Calculated properties

DFT-r2SCAN run on rhombohedral ZrSr4O6 [R-3c] finished: mass per unit volume = 5.15 g cm⁻³, signed distance to the hull of all other phases (positive above) = 66 meV atom⁻¹, cohesive energy Ec = 5.91 eV per atom
rev-vdW-DF2 run on monoclinic ZrHfS6 [Pm] finished: mass per unit volume = 4.67 g cm⁻³, signed distance to the hull of all other phases (positive above) = 0 meV atom⁻¹
DFT-HSE06 run on monoclinic Sm2C3N6 [C2/m] finished: mass per unit volume = 4.67 g cm⁻³, signed distance to the hull of all other phases (positive above) = -219 meV atom⁻¹
DFT-r2SCAN run on monoclinic NbRhO4 [C2/m] finished: mass per unit volume = 5.52 g cm⁻³, signed distance to the hull of all other phases (positive above) = 55 meV atom⁻¹, cohesive energy Ec = 5.90 eV per atom